Simulation summary

- perovskite BaZrS3 (Pnma), neutral Ba vacancy, 40-atom cell, from the pure elements: r2SCAN defect formation energy 7.75 eV
- CNb2P (P6_3/mmc), neutral antisite P on the C sublattice (PC), relative to the pure elements, supercell of 32 atoms: PET-MAD-S 1.6 (machine-learned potential) defect formation energy 0.65 eV
- Pd5PtSi3 (Amm2), neutral Pd monovacancy (VPd) (site 1 of 3), relative to the pure elements, supercell of 36 atoms: r2SCAN defect formation energy 1.53 eV
- LiO4Ti2 (I4_1/amd), neutral Ti monovacancy (VTi), relative to the pure elements, supercell of 28 atoms: r2SCAN defect formation energy 3.32 eV
- wurtzite CdS (P63mc), neutral F interstitial, 36-atom cell, Cd-rich: SevenNet-0 (machine-learned potential) defect formation energy -1.73 eV
- L12 Fe3Pt (Pm-3m), neutral Fe vacancy (site 1 of 2), 32-atom cell, Fe-rich: PBEsol defect formation energy 1.60 eV
- NbP (I41md), neutral Li interstitial, 36-atom cell, P-rich: PBEsol (remark: doubtful) defect formation energy 0.92 eV
- zinc-blende AlP, neutral antisite Al on the P sublattice (AlP), 32-atom supercell, P-rich conditions: PET-OMat-S (machine-learned potential) defect formation energy 5.37 eV
- AuCrS2 (R-3m), neutral antisite Cr on the Au sublattice (CrAu), relative to the pure elements, supercell of 32 atoms: WC (remark: doubtful: it includes the strain energy of another functional's geometry) defect formation energy 0.13 eV
- Al2GaB3N3P3 (P31m), neutral P vacancy, 36-atom cell, from the pure elements: PBE+D3(BJ) defect formation energy 6.15 eV
- Ge5Si2Sn (P3m1), neutral Ge monovacancy (VGe) (next to 3 Si and 1 Sn), relative to the pure elements, supercell of 32 atoms: r2SCAN defect formation energy 1.85 eV
- SnSi7C8 (Cm), neutral Si vacancy (site 5 of 7), 32-atom cell, from the pure elements: LDA (remark: doubtful: it includes the strain energy of another functional's geometry) defect formation energy 7.70 eV
- Cd4HgSe2Te3 (Imm2), neutral Se vacancy (site 2 of 2), 30-atom cell, from the pure elements: r2SCAN defect formation energy 2.87 eV
- HfMgO8Ta2 (C2), neutral Ta monovacancy (VTa) (site 1 of 2), relative to the pure elements, supercell of 24 atoms: SevenNet-0 (machine-learned potential) defect formation energy 15.70 eV
- WMoSe3Te (P3m1), neutral Se vacancy (site 6 of 6), 36-atom cell, from the pure elements: PBE (remark: doubtful: it includes the strain energy of another functional's geometry) defect formation energy 3.09 eV
- β-BaP2Zn2, neutral Zn monovacancy (VZn), relative to the pure elements, supercell of 25 atoms: PET-OMat-S (machine-learned potential) defect formation energy 1.71 eV
- AlN3Sc2 (I4/mmm), neutral Sc monovacancy (VSc), relative to the pure elements, supercell of 30 atoms: PET-OMat-S (machine-learned potential) defect formation energy 8.76 eV
- CdSnO3 (C2/m), neutral O vacancy (next to 1 Cd and 2 Sn), 30-atom cell, from the pure elements: WC (remark: doubtful: it includes the strain energy of another functional's geometry) defect formation energy 3.45 eV
- S3Sb4Se3 (Pm), neutral S self-interstitial (S_i), relative to the pure elements, supercell of 40 atoms: PET-MAD-S 1.6+D3(BJ) (machine-learned potential) defect formation energy 0.67 eV
- B4Ta3 (Immm), neutral Ta monovacancy (VTa) (7-fold site), 35-atom supercell, B-rich conditions: PBEsol defect formation energy 1.50 eV
- In3Ga5N8 (P3m1), neutral In-on-Ga antisite (site 5 of 5), 48-atom cell, from the pure elements: r2SCAN defect formation energy 1.00 eV
- Al2In4P3Sb3 (P3m1), neutral P monovacancy (VP) (site 2 of 3), relative to the pure elements, supercell of 36 atoms: PBEsol defect formation energy 2.41 eV
- GeSiO4 (C2221), neutral Li interstitial, 24-atom cell, from the pure elements: PET-MAD-S 1.6 (machine-learned potential) defect formation energy -1.58 eV
- Cu7Ni (Fm-3m), neutral Ni-on-Cu antisite (next to 12 Cu), 32-atom cell, Ni-rich: PBEsol defect formation energy 0.08 eV
- Se4VW (P-6m2), neutral Se monovacancy (v_Se) (next to 3 W), relative to the pure elements, supercell of 24 atoms: r2SCAN (remark: doubtful: it includes the strain energy of another functional's geometry) defect formation energy 2.95 eV
- Al3Ga2 (Immm), neutral antisite Al on the Ga sublattice (AlGa), 35-atom supercell, Al-rich conditions: LDA defect formation energy 0.02 eV
- NbWV2O8 (Cmm2), neutral W-on-V antisite (site 1 of 2), 24-atom cell, from the pure elements: PBE (remark: doubtful: it includes the strain energy of another functional's geometry) defect formation energy 1.93 eV
- wurtzite AlN, neutral O at an interstitial site (O_i), 36-atom supercell, Al-rich conditions: LAK (remark: doubtful: it includes the strain energy of another functional's geometry) defect formation energy 1.51 eV
- fcc Au, neutral Au vacancy (VAu), relative to the pure elements, supercell of 27 atoms: PBEsol (remark: doubtful) defect formation energy 0.47 eV [measured: Au (Fm-3m): vacancy formation energy = 0.97 eV]
- C2MoSi (R3m), neutral antisite C on the Mo sublattice (CMo), relative to the pure elements, supercell of 28 atoms: MS2 (remark: doubtful: it includes the strain energy of another functional's geometry) defect formation energy 1.63 eV
- Pb5S4Se3Sn2 (C2), neutral H at an interstitial site (H_i), relative to the pure elements, supercell of 28 atoms: PBEsol defect formation energy 1.42 eV
- zinc-blende SiGe (F-43m), neutral Ge vacancy, 32-atom cell, Ge-rich: PBEsol (remark: doubtful) defect formation energy 3.64 eV